Compound; Space group; Theory; Remark; Result
Cd₂Hg₂SeS₃; C2; LDA; -; volume 25 Å³ per atom
In₂GaAl₂N₅; I4̄m2; OFR2; -; ΔE_f -0.8 eV per atom
ZnCdHfO₄; Amm2; WC; doubtful: it includes the strain energy of another functional's geometry; ΔE_mix vs. Cmmm Zn₂HfO₄ and Cmmm Cd₂HfO₄ 35.10 meV atom⁻¹
InGa2Al2Sb5; I-4m2; PBEsol; -; volume 30 Å³ per atom
MgScCuSn; F4̄3m; BLYP; without LO-TO splitting; ω_max(Γ) 232 1/cm
NaLaHf2O6; R3; HSE06; doubtful; hole effective mass (harmonic mean over directions) 3.763 m_0
VZn3; Pm-3m; PBEsol+DMFT; -; calculated E_gap 0.0 eV
CdSnBr₄; C2/m; LC-ωPBE; doubtful: the step to a band edge, which was taken from another method's bands, may not hold here; calculated E_gap 7.5 eV